compound	symmetry	system	method	remark	result
Al$_{8}$Fe$_{5}$	I$\bar{4}$3m, No. 217	cobalt-on-aluminum substitution (Co$_\text{Al}$) (11-fold site), 1 in 16	HSEsol	-	DOS near E$_{F}$ (about ±0.4 eV) 0.292 states/eV per atom; spin polarisation in the vicinity of the Fermi level -26.74 %; net spin magnetic moment per cell 21.79 μB; maximum spin magnetic moment on a single atom 2.829 μB
Al$_{3}$Ga$_{2}$In$_{2}$N$_{7}$	R3m, No. 160	neutral indium vacancy (V$_\text{In}$) (site 1 of 2), 42-atom cell, from the pure elements	HSE06	doubtful: it includes the strain energy of another functional's geometry	E$_{f}$ 5.82 eV
CuPd$_{2}$Fe	I4/mmm, No. 139	-	HSE06	-	calculated band gap 0.00 eV
Co3BSn	Pm-3m	-	r²SCAN	-	unit-cell parameter a 3.831 Å; theoretical density 9.048 g/cm^3; average nearest-neighbor distance 2.074 Å; mean interatomic distance between boron and its 6 nearest neighbouring atoms 1.915 Å
scheelite-type MoSrO$_{4}$	-	titanium-on-strontium substitution (Ti$_\text{Sr}$), 1 in 8	vdW-DF-cx	-	net spin magnetic moment per cell 2 μB; maximum spin magnetic moment on a single atom 1.580 μB
RhTiSc	P4/nmm, No. 129	-	BEEF-vdW	-	DOS near E$_{F}$ (about ±0.4 eV) 1.072 states/eV per atom
CrK$_{2}$OF$_{5}$	C2/c, No. 15	neutral oxygen vacancy (V$_\text{O}$), 36-atom cell	r2SCAN+rVV10	-	net spin magnetic moment per cell 6 μB; maximum spin magnetic moment on a single atom 2.444 μB
NiIr$_{3}$(11$\bar{2}$0) slab	P$\bar{6}$m2, No. 187	6.7 Å film	r²SCAN	-	DOS near E$_{F}$ (about ±0.2 eV) 1.491 states/eV per atom
ordered Ga$_{0.6}$Al$_{0.4}$As$_{0.8}$Sb$_{0.2}$(010) slab	Cm, No. 8	6.1 Å film	HSE06	-	E$_{vac}$ − E$_{VBM}$ 5.46 eV
AuAgSr$_{2}$O$_{4}$	C2/m, No. 12	neutral interstitial fluorine atom (F$_\text{i}$), 24-atom cell	AM05	doubtful	net spin magnetic moment per cell 0.284 μB; maximum spin magnetic moment on a single atom 0.036 μB
AgPd$_{3}$La$_{2}$P$_{4}$	C222, No. 21	copper-on-palladium substitution (Cu$_\text{Pd}$) (4-fold site), 1 in 9	HSE06	-	DOS near E$_{F}$ (about ±0.4 eV) 0.251 states/eV per atom
BaPtP2	P2/m	neutral P vacancy, 32-atom cell	optPBE-vdW	-	DOS near E$_{F}$ (about ±0.4 eV) 0.193 states/eV per atom
TaTiVC$_{3}$	P3m1, No. 156	neutral titanium vacancy (Vac$_\text{Ti}$), 24-atom cell, from the pure elements	TM	doubtful: it includes the strain energy of another functional's geometry	E$_{f}$ 6.99 eV
Ir$_{2}$TaZrSi$_{2}$	P2$_{1}$/m, No. 11	molybdenum-on-tantalum substitution (Mo$_\text{Ta}$), 1 in 4	r²SCAN	-	DOS near E$_{F}$ (about ±0.4 eV) 0.439 states/eV per atom
SrGeSe$_{3}$(001) slab	C2/m, No. 12	4.7 Å film	HSE06	-	calculated band gap 2.90 eV
barium manganese tungstate (Ba2MnWO6)	I4/mmm, #139	point defect Mo_W, sublattice concentration 1/4	mBEEF	not the ground state; doubtful: it includes the strain energy of another functional's geometry	substitutional energy 1.34 eV
Ag$_{3}$PO$_{3}$	R3c, No. 161	-	r2SCAN+D4	-	volume per atom 13.4 Å³/atom
Al$_{12}$W	Im$\bar{3}$, No. 204	lanthanum-on-tungsten substitution (La$_\text{W}$), 1 in 4	rev-vdW-DF2	doubtful: it includes the strain energy of another functional's geometry	substitutional energy 3.10 eV
IrBa$_{4}$O$_{6}$	R$\bar{3}$c, No. 167	platinum-on-iridium substitution (Pt$_\text{Ir}$), 1 in 4	GGA-PBEsol	-	substitutional energy 0.17 eV
Ga$_{2}$RhSr$_{6}$	P$\bar{6}$2m, No. 189	-	PET-OMAD-S (machine-learned potential)	without LO-TO splitting	maximum zone-center phonon frequency (no LO-TO splitting) 143 1/cm
Heusler AlPd$_{2}$Hf(110) slab	Fm$\bar{3}$m, No. 225	9.0 Å film	r²SCAN	-	DOS near E$_{F}$ (about ±0.2 eV) 0.523 states/eV per atom
CoMoAs2	P63/mmc	(10-10) surface, 5.9 Å film	HSE06	-	calculated band gap 0.00 eV
CaZrV2O8	I-4m2	-	r²SCAN	-	Hill shear modulus 57.79 GPa; Hill-averaged Young's modulus 153.5 GPa; elastic stiffness c11 266.0 GPa; elastic stiffness c12 55.89 GPa; elastic stiffness c13 91.87 GPa; elastic stiffness c33 349.2 GPa
CoCrP(010) slab	Pnma, No. 62	5.2 Å film	GGA-PBEsol	-	total magnetic moment per atom 0.64 μ_B/atom
Ta5NbSi4	P4/m	-	PET-OMAD-S (machine-learned potential)	-	bulk elastic modulus 198 GPa
Al$_{3}$Ti	I4/mmm, No. 139	bismuth-on-titanium substitution (Bi$_\text{Ti}$) (site 2 of 2), 25% Bi	MS1	-	DOS near E$_{F}$ (about ±0.4 eV) 0.349 states/eV per atom
HfCo$_{2}$Si$_{2}$	I4/mmm, No. 139	rhenium-on-silicon substitution (Re$_\text{Si}$), 1 in 10	r²SCAN	-	DOS near E$_{F}$ (about ±0.4 eV) 0.561 states/eV per atom
Cu$_{3}$La$_{2}$Si	P6$_{3}$/mmc, No. 194	-	HSE06	-	DOS near E$_{F}$ (about ±0.4 eV) 0.338 states/eV per atom
SnZnCu$_{2}$S$_{4}$	I$\bar{4}$2m, No. 121	cadmium-on-zinc substitution (Cd$_\text{Zn}$), 1 in 4	HSE06	-	calculated largest eigenvalue gap in the neighborhood of the Fermi level 1.193 eV; calculated HOMO-LUMO gap 1.193 eV
CuAu$_{2}$Sr(10$\bar{1}$0) slab	R$\bar{3}$m, No. 166	6.4 Å film	GGA-PBEsol	-	work function Φ 3.79 eV
AlIn$_{2}$Sc$_{3}$N$_{6}$	Pmm2, No. 25	neutral aluminum-on-indium antisite defect (Al$_\text{In}$) (site 2 of 2), 48-atom cell, from the pure elements	r²SCAN	-	E$_{f}$ -2.23 eV
AlIr$_{8}$(001) slab	I4/mmm, No. 139	7.7 Å film	LDA	-	calculated band gap 0.00 eV